Calculations on a (100)-oriented AuCd-type NbPt surface (4.6 Å thin film) with GAM yield a N(E) within ~0.2 eV of E$_{F}$ of 1.469 states/eV per atom.

Calculations on a neutral Ti monovacancy (14-fold site) in hexagonal Ti$_{6}$Al$_{2}$P (P-62m, #189) (54-atom cell, chemical potentials of the pure elements) with r2SCAN yield a ΔE$_{f}$ of 2.9 eV.

With MVS, we obtain for a (100)-oriented monoclinic Pd$_{5}$Au surface (C2/m, #12) (11.3 Å thin film) a N(E) within ~0.2 eV of E$_{F}$ of 1.889 states/eV per atom.

With r²SCAN+SOC, we obtain for a neutral Cu vacancy (site 2 of 3) in YZr2Cu9 (R-3m) (36-atom cell) a N(E) within ~0.4 eV of E$_{F}$ of 0.701 states/eV per atom.

Calculations on a (100)-oriented tetragonal Al$_{5}$P$_{4}$Sb surface (I-4, #82) (4.4 Å thin film) with SevenNet-0 (machine-learned potential) yield a surface energy γ of 0.9 J m⁻².

Calculations on a neutral As-on-In antisite (site 1 of 2) in trigonal InGa$_{2}$N$_{2}$As (P3m1, #156) (simulation box of 48 atoms) with LDA yield a theoretical gap between the highest occupied and lowest unoccupied levels of 0.000 eV.

With HSE06, we obtain for a neutral Pd-on-Rh antisite in tetragonal LaRhPdGa$_{2}$ (P4/nmm, #129) (30-atom cell, chemical potentials of the pure elements) (remark: doubtful: it includes the strain energy of another functional's geometry) a ΔE$_{f}$ of 0.3 eV.

Calculations on monoclinic CuAg$_{3}$Hf$_{2}$P$_{4}$ (Cm, #8) with r2SCAN yield a ρ of 8.052 g/cc, a ⟨d$_{NN}$⟩ of 2.475 Å, a cell parameter a of 15.07 Å, a b-axis length of 3.873 Å, a cell parameter along the c axis of 6.739 Å and a conventional unit cell angle β of 114.5 °.